The reaction Ru(tmm)(CO)3 → Ru(tmm)(CO)2* + CO (Ru(tmm)(CO)3 = tricarbonyl(trimethylenemethane)ruthenium) at a full inhibitor layer of (dimethylamino)trimethylsilane (bound by SiMe3(NMe2) + H* → SiC3H9* + C2H7N; 2.0 per nm²) on β-Si3N4(0001) with 6.0 OH and 6.0 NH per nm² (1.50 nm² cell, gas at 10 Pa) was studied in transition-state theory on r²SCAN+rVV10 (remark: not checked against measurements; a higher saddle may lie on the way; an unconfirmed saddle; the slab has a lower form; with estimated vibrations), where its log₁₀ of the net reaction rate per surface site (s⁻¹) at 150 °C, side reactions ignored equals -30.5, its log₁₀ of the net reaction rate per surface site (s⁻¹) at 250 °C, side reactions ignored equals -24.7 and its log₁₀ of the net reaction rate per surface site (s⁻¹) at 350 °C, side reactions ignored equals -20.7. Within transition-state theory on HSE06-D3(BJ)//r²SCAN+rVV10, the reaction O-H* + GeCl4 → O-GeCl3* + HCl on dried amorphous SiO2, with strained, exposed Si and 1.4 free OH per nm² (1.45 nm² cell, gas at 10 Pa) (remark: r2SCAN+rVV10 missed its lab check on sticking probabilities; one patch of a glass that a learned potential made; the slab has a lower form) is found to have a log₁₀ of the net reaction rate per surface site (s⁻¹) at 150 °C, side reactions ignored of -6.0, a log₁₀ of the net reaction rate per surface site (s⁻¹) at 250 °C, side reactions ignored of -5.0, a log₁₀ of the net reaction rate per surface site (s⁻¹) at 350 °C, side reactions ignored of -4.2 and a log₁₀ of the net reaction rate per surface site (s⁻¹) at 450 °C, side reactions ignored of -3.7. Within transition-state theory on optB88-vdW//r²SCAN+rVV10, the reaction TiBr4 → TiBr3* + Br* on clean ruthenium (0001) surface (1.01 nm² cell, gas at 10 Pa) (remark: r2SCAN+rVV10 missed its lab check on sticking probabilities; a higher saddle may lie on the way; other bonds change too; the adsorbed molecule has a nearly broken bond; the product can fall back, so it assumes a further step that takes 1 s) is found to have a log₁₀ of the net reaction rate per surface site (s⁻¹) at 150 °C, side reactions ignored of 2.4, a log₁₀ of the net reaction rate per surface site (s⁻¹) at 250 °C, side reactions ignored of 2.0, a log₁₀ of the net reaction rate per surface site (s⁻¹) at 350 °C, side reactions ignored of 1.6 and a log₁₀ of the net reaction rate per surface site (s⁻¹) at 450 °C, side reactions ignored of 1.4. Within transition-state theory on r²SCAN+rVV10, the reaction [C2H5S]* + HfCp(NMe2)3 → NMe2* + [C2H5S]Hf(C5H5)(NMe2)2 (HfCp(NMe2)3 = (cyclopentadienyl)tris(dimethylamido)hafnium) at a full inhibitor layer of ethanethiol (bound by EtSH + OH* → C2H5S* + H2O; 3.3 per nm²), less one molecule per cell, on amorphous HfO2 with 6.7 OH/nm² (1.19 nm² cell, gas at 10 Pa) (remark: not checked against measurements; a lower path may exist; from a constrained structure, not a true saddle; one patch of a glass that a learned potential made; the products lie above the transition state; the separated products may be too high; with estimated vibrations) is found to have a log₁₀ of the net reaction rate per surface site (s⁻¹) at 150 °C, side reactions ignored of -5.6, a log₁₀ of the net reaction rate per surface site (s⁻¹) at 250 °C, side reactions ignored of -5.9 and a log₁₀ of the net reaction rate per surface site (s⁻¹) at 350 °C, side reactions ignored of -6.1. The reaction C3H9OSi* + H2 → C3H10OSi + H* at a full inhibitor layer of (dimethylamino)trimethylsilane (bound by SiMe3(NMe2) + H* → SiC3H9* + C2H7N; 2.7 per nm²) on amorphous Al2O3 with 7.2 OH/nm² (1.11 nm² cell, gas at 10 Pa) was studied in transition-state theory on ωB97M-V//r²SCAN+rVV10 (remark: r2SCAN+rVV10 missed its lab check on layers' densities and losses; one patch of a glass that a learned potential made; the slab has a lower form), where its log₁₀ of the net reaction rate per surface site (s⁻¹) at 150 °C, side reactions ignored equals -22.3, its log₁₀ of the net reaction rate per surface site (s⁻¹) at 250 °C, side reactions ignored equals -17.5, its log₁₀ of the net reaction rate per surface site (s⁻¹) at 350 °C, side reactions ignored equals -14.3 and its log₁₀ of the net reaction rate per surface site (s⁻¹) at 450 °C, side reactions ignored equals -12.0. Within transition-state theory on rev-vdW-DF2//r²SCAN+rVV10, the reaction OctSH → C8H17S* + H* (by S-H scission; OctSH = 1-octanethiol) on clean tungsten (110) surface (1.48 nm² cell, gas at 10 Pa) (remark: this method missed its lab check on sticking probabilities; crowded by its periodic images) is found to have a log₁₀ of the net reaction rate per surface site (s⁻¹) at 150 °C, side reactions ignored of 4.3, a log₁₀ of the net reaction rate per surface site (s⁻¹) at 250 °C, side reactions ignored of 4.3, a log₁₀ of the net reaction rate per surface site (s⁻¹) at 350 °C, side reactions ignored of 4.2 and a log₁₀ of the net reaction rate per surface site (s⁻¹) at 450 °C, side reactions ignored of 4.2.